[HSE06 ΔSCF on r2SCAN+rVV10 geometries] surface-hydroxylated (0001) α-Al2O3 (areal density of bridging OH = 15.3 nm⁻²), surface O atom (bonded to 2 Al, and to W of the adsorbate; accepting an H bond from O; level with the adsorbate-free surface's top heavy atom) beside the adsorbed product of the step O-H* + W(NtBu)2(NMe2)2 → O-W(NtBu)2(NMe2)* + HNMe2, adsorbed at an areal density of 0.73/nm² (remark: its lab check passed, but had no case like this; the product may have lower forms): O 1s core-level binding energy (CLBE, from the surface's pre-adsorption vacuum level, aligned to one measured peak) = 533.57 eV, binding energy offset of the oxygen 1s photoemission peak from the substrate's own peak = -0.58 eV
[G0W0@ωB97X-D3(BJ)//ωB97X-D3(BJ)] gaseous SiH3(OPh), name: (phenoxy)silane: ionisation energy of occupied level 13, counted from the highest, degenerate levels grouped = 16.0 eV, ionisation energy of occupied level 14, counted from the highest, degenerate levels grouped = 17.3 eV, ionisation energy of occupied level 15, counted from the highest, degenerate levels grouped = 18.5 eV, ionisation energy of occupied level 16, counted from the highest, degenerate levels grouped = 19.9 eV
[HSE06 hybrid DFT] MgZn3Se4 (P-43m, no. 215), Si dopant on a Se site (Si_{Se}), alloy with ordered site occupancies: nearest-neighbour distance d_NN of Si (neighbour: Zn), charge -1 = 2.34 Å, off-centre displacement of the Si atom at charge -1 = 0.15 Å, nearest-neighbour distance d_NN of Si (neighbour: Zn), charge -2 = 2.30 Å, off-centre displacement of the Si atom at charge -2 = 0.07 Å
[r2SCAN on HSE06 geometries] 4H-SiC (P63mc), B on C's site next to P on Si's site, 4H polytype, charge +1, spin 1/2, on the quasi-cubic site of C and the quasi-cubic site of Si, about C1 symmetry, nucleus: Si with 4 C at 1.88 to 1.91 Å, 4.78 Å from the atom with the most spin, mean of 2 alike (remark: rough, as it's sensitive to the k-mesh; the isotropic part lacks core polarization): isotropic hyperfine constant a(²⁹Si) = 7.58 MHz, ²⁹Si dipolar hyperfine coupling T (A∥ = a_iso + 2T) = -3.02 MHz
[r2SCAN+rVV10] a CuInP2S6-type monolayer of CuScP2Se6, lowest form kept from a search in a 2×1 cell, on the polar form's lattice, space group P21 (remark: not checked against measurements; only roughly relaxed, and may have returned to the polar or another known form): E_rel (reference: polar phase) = -125.00 meV per 10-atom cell, magnitude of the vacuum-level difference across it = 0.00 V, thickness between the outermost atomic planes = 3.88 Å
[r2SCAN molecular dynamics] pristine tungsten (110) surface, one impact of a neutral 75 eV Ar atom, 0° off-normal, 0 K slab, initial line of flight 0.87 Å from W in the top layer and 0.84 Å from W at z = 2.1 Å, depth z positive into the slab from the outermost host atom (remark: one trajectory, not a mean): shortest projectile–atom distance in the 19.4 fs snapshot = 1.36 Å, shortest projectile–atom distance in the 23.3 fs snapshot = 1.71 Å, shortest projectile–atom distance in the 36.4 fs snapshot = 1.68 Å, shortest projectile–atom distance in the 49.6 fs snapshot = 2.57 Å, shortest projectile–atom distance in the 61.5 fs snapshot = 3.34 Å, shortest projectile–atom distance in the 73.3 fs snapshot = 4.29 Å
[r2SCAN-D4//ωB97X-D3(BJ)] reactant complex of the gas-phase abstraction Sc(Me-amd)Cp2 + CH3 → Sc(CH3NC(CH2)NCH3)Cp2 + CH4, doublet; Me-amd: N,N'-dimethylacetamidinate (remark: not checked against measurements): ΔH_298 with respect to the isolated reactants = -5.2 kJ mol⁻¹
[RPBE//r2SCAN+rVV10] H-terminated Si(100)-(2×1), one H per dimer atom, with 2.5 HF per nm² adsorbed, reaction HF(g) → HF(surface, split or whole), surface area of 1.18 nm² per cell (remark: r2SCAN+rVV10 missed its lab check on metals; a rebuilt layer, which a real surface needn't reach): avg. reaction energy, zero to current coverage = -0.96 eV, average reaction energy from 1.7 per nm² to this coverage = -1.09 eV